Calculated properties

According to DFT-PBEsol, rhombohedral CsRb$_{3}$Gd$_{4}$O$_{8}$ [R$\bar{3}$m, #166] has a bulk modulus of 83 GPa.
According to DFT-r2SCAN, monoclinic TeSe$_{3}$O$_{8}$ [C2, #5] (remark: doubtful) has a m$_{e}$* of 1.99 mₑ.